DFT results

## RuCl₂(CO)₃···SiH₃N(CH₃)₂ reactant complex on the gas-phase ligand-exchange pathway to Ru(N(CH₃)₂)Cl(CO)₃ + SiH₃Cl, total electron spin 0
ωB97X-D3(BJ) results
Ru–Cl distance (bond broken in the reaction): 2.38 angstrom
MBO(Ru–Cl) for the bond broken during the reaction: 0.81
Si–N distance (bond broken in the reaction): 1.83 angstrom
MBO(Si–N) for the bond broken during the reaction: 0.82
r_Ru–N (bond formed during the reaction): 2.20 angstrom
MBO of the Ru–N bond that forms in the reaction: 0.34